Computed values

compound & space group & case & theory & remark & result \\
\hline
CH$_{3}$CH(CH$_{3}$)CH$_{3}$* → CH$_{3}$CH(CH$_{2}$)CH$_{3}$* + H* on Al/Cu-terminated θ-CuAl$_{2}$(101) & - & - & RPBE//rev-vdW-DF2 & not checked against measurements & ΔE of reaction with adsorbates at infinite separation 0.38 eV \\
Si(100)-(2×1) with two Cl atoms per dimer, one at each end & - & O atom (in C4H12O4Ti; bonded to C and Ti, and to Si of the surface) of reacted Ti(OMe)4 (turned into C4H12ClO4Ti (with Cl from the slab, on Si)), adsorbed at an areal density of 0.85/nm² & PBEsol ΔSCF on r2SCAN+rVV10 geometries & not checked against measurements; other products may be lower & core-level O 1s binding-energy shift (relative to O bonded to C and Ti in gaseous Ti(OMe)4) 0.80 eV \\
amorphous oxide of Ga and Zn in the atomic ratio 5:1 & - & O atom (bonded to 3 Ga at 1.86 to 1.93 Å) (the higher in coupling of 2 such), melt-quench model no. 7, without defects & LAK on r2SCAN geometries & such values missed their lab check; a learned potential made the glass & C_Q(¹⁷O) 4.51 MHz \\
a-InGaZnO (In:Ga:Zn = 1:3:2) & - & O atom (neighbours Ga at 1.82 Å (which has 3 O), Ga at 1.91 Å (4 O), Zn at 1.96 Å (4 O); 2.69 Å from the defect) at an O vacancy with one H 2.2 Å away (charge -1; as H on metal; the missing O was bonded to 3 Ga; the metals nearest to the vacant site are Ga at 1.6 Å, Ga at 1.6 Å, Ga at 2.5 Å, Ga at 3.2 Å and Ga at 3.3 Å) & r2SCAN & not checked against measurements; a learned potential made the glass; metals trap two of the electrons, and in HSE06 such forms are almost never as stable as charge +1; without the cell's charged background, about 0.2 eV higher per unit of positive charge; with the core hole its sign may differ & initial-state contribution to the O 1s binding energy shift from the average over O atoms in the defect-free film -0.60 eV; O 1s binding energy shift in the initial-state approximation, relative to the same atom without the defect -0.76 eV \\
an O vacancy with added N near the interface of monoclinic HfO2(001) on amorphous SiO2 & - & 0.7 Å into the monoclinic HfO2 from interface 1 & HSE06 & one site in one model; this method missed its lab check & isotropic HFCC (14N) of the atom with the largest spin population, charge state +2 32.0 MHz \\
a-InGaZnO (In:Ga:Zn = 1:1:2) & - & O atom (bonded to 1 In and 3 Zn; 3.90 Å from the defect) at interstitial H (charge +1; as a hydroxyl; nearest metals Zn at 2.5 Å, Zn at 2.5 Å, In at 2.7 Å, In at 2.7 Å and In at 2.7 Å) & HSE06 on r2SCAN geometries & such values missed their lab check; a learned potential made the glass; includes a lasting rearrangement of the glass & C_Q(¹⁷O) -2.79 MHz \\
uncovered (111) face of rhodium & - & O atom (in CH2O; bonded to C, and to 2 Rh of the surface) of the adsorbed product of the step OMe* → H2C=O* + H* (earlier: OMe is adsorbed alone), adsorbed at an areal density of 1.01/nm² & PBEsol ΔSCF on r2SCAN+rVV10 geometries & the product may have lower forms & O 1s binding energy (referenced to the Fermi level, calibrated to one measured line) 530.74 eV \\
Ru & P6$_{3}$/mmc & ordered alloy with vanadium at a site fraction x = 1/16 on the ruthenium sublattice, neutral Ru$_{15}$V supercell, space group P$\bar{6}$m2, uniaxial tension along [0001], all other stress components relaxed & r2SCAN & - & lateral strain ε$_{lat}$ normal to the plane containing the load axis and [2$\bar{1}$$\bar{1}$0] at 1% longitudinal tensile strain -0.2 %; lateral strain ε$_{lat}$ normal to the plane containing the load axis and [2$\bar{1}$$\bar{1}$0] at 2.5% longitudinal tensile strain -0.5 %; lateral strain ε$_{lat}$ normal to the plane containing the load axis and [2$\bar{1}$$\bar{1}$0] at 5% longitudinal tensile strain -1.0 %; lateral strain ε$_{lat}$ normal to the plane containing the load axis and [2$\bar{1}$$\bar{1}$0] at 7.5% longitudinal tensile strain -1.4 %; lateral strain ε$_{lat}$ normal to the plane containing the load axis and [2$\bar{1}$$\bar{1}$0] at 8.8% longitudinal tensile strain -1.6 %; lateral strain ε$_{lat}$ normal to the plane containing the load axis and [2$\bar{1}$$\bar{1}$0] at 10% longitudinal tensile strain -1.7 % \\
amorphous In-Ga-Zn oxide (In:Ga:Zn = 2:1:1) & - & Zn atom (bonded to 4 O; 3.61 Å from the defect) at an O vacancy (charge +2; the missing O was bonded to 3 In and 1 Ga; nearest metals In at 2.2 Å, In at 2.3 Å, Ga at 2.4 Å, In at 2.5 Å and In at 3.3 Å) & r2SCAN & not checked against measurements; a learned potential made the glass; without the cell's charged background, about 0.2 eV higher per unit of positive charge; with the core hole its sign may differ & initial-state contribution to the Zn 1s binding energy shift from the average over Zn atoms in the defect-free film -0.17 eV; Zn 1s binding energy shift in the initial-state approximation, relative to the same atom without the defect 0.26 eV \\
reaction intermediate for Sn–O bond cleavage by F⁻ in SnF$_{3}$-OSn(OH)$_{3}$ (SnO$_{2}$ cluster model) in aqueous solution & - & 3 further explicit waters, etchant at 1 mol/L, a path on which the metal first binds the new group; at this point: with the bond whole and a new group other than water on the metal & ωB97M-V/SMD//B3LYP-D4 & - & Sn-O Wiberg bond order (bond to the leaving group) 0.41; intrinsic atomic orbital partial charge on the central tin atom 2.10 e; q$_{IAO}$(leaving O) -0.86 e \\
HfC & Fm$\bar{3}$m & Pd$_{i}$ defect & PBEsol on r2SCAN geometries & not checked against measurements; it pushes an atom of C off its site & solution energy of Pd relative to bulk Pd 6.78 eV \\
4H-SiC & - & Si antisite on the C site neighboring vanadium substituting for Si, 4H polytype, charge 0, spin 1/2, on the quasi-cubic site of C and the quasi-cubic site of Si, about C1 symmetry, nucleus: V with 4 C at 1.90 to 2.40 Å and 2 Si at 2.28 to 2.61 Å, part of the defect and with the most spin & HSE06 & - & spin density integrated over the atom's Voronoi cell 0.958 electrons; spin-up minus spin-down s occupation in the atom's PAW sphere 0.009 electrons; N$_{p}$↑ − N$_{p}$↓ in the atom's PAW sphere 0.002 electrons; d-orbital spin population in the atom's PAW sphere 0.921 electrons \\
diamond-cubic Ge & - & V$_{Ge}$–V$_{Ge}$, total magnetization (μB): 1 for q = -1, 2 for q = -2 & HSE06 & the spin is unsure; a lower electronic state was found; less sure for a partly filled level; depends on the cell's size; such values missed their lab check & relaxation energy in charge state -1, from the equilibrium geometry of charge state -2 0.02 eV; dimensionless Huang–Rhys coupling constant S for the defect relaxing in charge state -1 from its charge -2 geometry 2.0; accepting-mode phonon energy ħΩ for charge state -1, along the -1/-2 configuration coordinate 11 meV; relaxation energy in charge state -2, from the equilibrium geometry of charge state -1 0.02 eV; dimensionless Huang–Rhys coupling constant S for the defect relaxing in charge state -2 from its charge -1 geometry 2.0; accepting-mode phonon energy ħΩ for charge state -2, along the -1/-2 configuration coordinate 11 meV \\
Ta$_{2}$NiSe$_{7}$ & C2/m & structure optimized with r2SCAN, axes chosen so that c > a > b & r2SCAN+SOC & without dispersion, so weakly bound layers or chains may lie too far apart; its Fermi surface is small, so slight doping could change this greatly & ρ$_{0λ}$ from the directionally averaged conductivity in the constant-mean-free-path approximation 160 ×10⁻¹⁶ Ω m² \\
a-InGaZnO (In:Ga:Zn = 5:1:6) & - & O atom (bonded to 2 In and 2 Zn; 3.03 Å from the defect) at an O vacancy (charge 0; the missing O was bonded to 4 Zn; nearest metals Zn at 1.5 Å, Zn at 1.6 Å, Zn at 1.7 Å, Zn at 2.9 Å and Zn at 3.2 Å) & HSE06 on r2SCAN geometries & such values missed their lab check; a learned potential made the glass & C_Q(¹⁷O) 3.97 MHz \\
MoBr$_{4}$* + SiH$_{3}$* → MoBr$_{3}$* + SiH$_{3}$Br* step on the (110) surface of Mo$_{5}$Si$_{3}$ with Si termination & - & - & rev-vdW-DF2 & close to its periodic image, so may depend on the cell's size & r(Mo···Br) of the scissile bond in the transition structure 2.66 Å; bromine-silicon distance in the activated complex (bond being formed) 2.83 Å; transition-state imaginary-mode wavenumber with immobile slab atoms, sign dropped 34 1/cm; q$_{Bader}$(ads) at the TS -0.97 e; ZPE correction to the forward barrier -0.06 eV \\
fluorinated MgO(111), with 13.1 bridging F per nm² & - & recoil ejection of Mg from the surface, Mg launched straight out along the surface normal, 3×Mg-O + 3×Mg-F bonds, 0.96 Å under the highest atom, A = 0.91 nm², T = 0 K & PBEsol on r2SCAN geometries & not checked against measurements & frozen-geometry removal energy E$_{rem}$ of neutral Mg 11.94 eV \\
BH(CH$_{3}$)$_{2}$ + SiH$_{4}$ → BH$_{2}$CH$_{3}$ + SiH$_{3}$CH$_{3}$ (gas-phase ligand exchange) & - & - & PBE0-D3(BJ)//ωB97X-D3(BJ) & not checked against measurements & activation enthalpy at 298 K relative to the separated reactants on the singlet surface 75.9 kJ mol⁻¹ \\
Zr/Pt(111) (single adatom) & - & - & r2SCAN+rVV10 & the program warned about an electronic state & shortest distance to an Pt atom at the transition state of the lowest-barrier hop 2.40 Å; vertical distance above the clean surface's outermost atom at the saddle of the minimum-barrier hop 1.81 Å; Bader partial charge at the lowest-barrier hop's transition state 1.65 e; absolute Hirshfeld spin moment of the adatom at the saddle point of the easiest hop 0.00 μB \\
amorphous oxide of In and Ga in the atomic ratio 2:1 & - & Ga atom (with a share of the trapped electrons; neighbours O at 1.90, 1.96, 2.02 and 2.07 Å; nearest metal In at 2.71 Å; 4.5 Å from the defect) at interstitial H (charge -1; as a hydroxyl; nearest metals Ga at 2.3 Å, Ga at 2.4 Å, In at 2.6 Å, In at 2.8 Å and Ga at 3.0 Å) & r2SCAN & not checked against measurements; a learned potential made the glass; it may ionize in a larger cell; metals trap two of the electrons, and in HSE06 such forms are almost never as stable as charge +1; includes a lasting rearrangement of the glass; without the cell's charged background, about 0.2 eV higher per unit of positive charge; with the core hole its sign may differ & initial-state contribution to the Ga 1s binding energy shift from the average over Ga atoms in the defect-free film 0.10 eV; Ga 1s binding energy shift in the initial-state approximation, relative to the same atom without the defect 0.31 eV \\
HfZrO$_{4}$ & Pc & V$_{O}$–V$_{Zr}$, on the O sublattice with 1 Hf and 2 Zr neighbours, average bond length 2.11 Å, total magnetization 1 μB for q = -1 and 0 μB for q = -2 & r2SCAN & one charge is never the lowest (negative U); the carrier changes its orbital on the way; the host also self-traps holes; such barriers missed their lab check, and real ones can be far lower & hole capture barrier from Marcus theory (initial charge state -2) 0.04 eV \\
Si etch reaction in which OH⁻(aq) accompanied by N(CH$_{3}$)$_{4}$⁺(aq) cleaves the Si-Si bond of the model cluster SiF$_{3}$-SiH$_{3}$ & - & 3 additional explicit water molecules, 1 M preassociated etchant, associative pathway & LC-ωPBE-D3(BJ)/SMD//B3LYP-D4 & this method missed its lab check; the change with temperature is unreliable & log10(k$_{Eyring}$/s⁻¹) per bond at 80 °C with 1 mol/L pre-associated etchant -1.1 \\
α-GaN & - & Ca$_{Ga}$–Li$_{i}$, minimum-energy configuration at every charge state & DD-r2SCAN & not checked against measurements & minimum eigenvalue of the elastic dipole tensor P(q = +1), electron chemical potential at the VBM (positive for a defect that expands the host) 13.0 eV; middle eigenvalue of the elastic dipole tensor, charge state +1, E$_{F}$ at the valence band maximum (positive for lattice expansion) 20.1 eV; largest eigenvalue of the defect force-dipole tensor at charge +1, with the Fermi level at the valence band edge (positive when the defect expands the lattice) 23.6 eV \\
Ru atom inserted into amorphous MgAl$_{2}$O$_{4}$ & - & total charge 0, sample mean over the set of cells & PBEsol on r2SCAN geometries & not checked against measurements; a learned potential made the glass & E$_{m}$ for migration 10 Å away from the lowest-energy site 3.03 eV \\
alpha-Al$_{2}$O$_{3}$ & R$\bar{3}$c & C$_{Al}$–C$_{Al}$, charge +3, spin 1/2, about C1 symmetry, nucleus: Al with 6 O at 1.81 to 2.19 Å, 1.9 Å from the atom with the most spin & DD-PBE0 on HSE06 geometries & - & ²⁷Al quadrupolar coupling constant -5.59 MHz; spin density integrated over the atom's Voronoi cell -0.004 electrons \\
uncovered (110) face of molybdenum & - & band of the in-plane vibration of H bonded to three Mo (the higher in wavenumber of 2 such; one mode per cell) at the reacting site after the step AlHMe2 → AlMe2* + H*, in-plane cell area of 1.1 nm² & PBEsol & not checked against measurements; the product may have lower forms & infrared intensity per cell for polarization perpendicular to the surface 0.1 km/mol \\
wurtzite-structured Al$_{0.75}$Y$_{0.25}$N(0001) thin film with zirconium-terminated ZrB$_{2}$(0001) top and bottom electrodes shorted together & - & 8 cation layers, cation-ordered alloy with the minority species in zigzag chains, AlB$_{2}$-structured ZrB$_{2}$ strained into lattice match with the film, sharp-interface monodomain model & r2SCAN+rVV10 & not checked against measurements; the electrode is strained by up to 5.6%; carriers spilled into the film in r2SCAN+rVV10, so barriers and fields reflect a pinned band edge, not the interface & polarisation perpendicular to the film for its central atomic structure at E = 0, relative to the h-BN-like layered phase 122.5 μC/cm²; mid-film electric displacement 128.5 μC/cm² \\
amorphous In-Ga oxide (In:Ga = 1:1) & - & O atom (bonded to 1 In and 2 Ga; 2.78 Å from the defect) at an O vacancy holding one H (charge +1; as H on metal; the missing O was bonded to 3 In and 1 Ga; nearest metals Ga at 1.9 Å, In at 2.3 Å, In at 2.6 Å, In at 2.7 Å and Ga at 3.6 Å) & r2SCAN & such values missed their lab check; a learned potential made the glass & C_Q(¹⁷O) 6.29 MHz; electric field gradient asymmetry parameter 0.39 \\
ZnTe & F$\bar{4}$3m & shear plane (111), shear direction [$\bar{1}$$\bar{1}$2], remaining stresses zero & RPBE & the same calculation in r2SCAN missed its lab check & theoretical shear strength at the first true-stress peak 4.98 GPa \\
rhombohedrally stacked bilayer MoSi$_{2}$N$_{4}$ (AbBcBbA–BcCaCcB) & - & strain: -2% biaxial, stacking order: bottom → top, anions: uppercase & rev-vdW-DF2 & not checked against measurements & vertical separation between the closest atomic planes of neighboring layers 2.998 Å; ΔV (top vacuum − bottom vacuum) 107.3 mV; interlayer shear mode (SM) frequency for rigid layers 16.4 1/cm; interlayer breathing mode frequency in the rigid-layer approximation 32.2 1/cm; difference in mean electrostatic potential at the atomic sites (upper layer minus lower) 104.8 mV \\
interfacial Pt in the Cu(111)/N-TaN(0001) coincidence interface (N-terminated TaN, WC structure type) & - & solute coverage 1 atom per 0.66 nm², 4:3 coincidence cell, 30° rotation, TaN strained -0.6% and -0.6% & RPBE & the same calculation in r2SCAN missed its lab check; an idealized interface, with no sites tried inside the TaN; the fracture surfaces are metastable & Rice-Wang change in work of separation per solute atom, solute on the Cu fracture surface (negative if embrittling) -0.06 eV \\
double-layer MoSSe with AbA BcB stacking order and S-terminated outer surfaces (planes S, Mo, Se, Se, Mo, S) & - & strain: +2% biaxial, stacking order: bottom → top, anions: uppercase & rev-vdW-DF2 with spin-orbit coupling & not checked against measurements & Γ-point valence band edge referenced to the upper vacuum level -5.951 eV; fraction of the VBM state localized on layer 1 from the bottom 44 %; fraction of the VBM state localized on layer 2 from the bottom 56 %; conduction band minimum at K relative to the top vacuum level -4.941 eV; layer-projected weight of the conduction band minimum (CBM) on layer 1 from the bottom 100 %; layer-projected weight of the conduction band minimum (CBM) on layer 2 from the bottom 0.00 % \\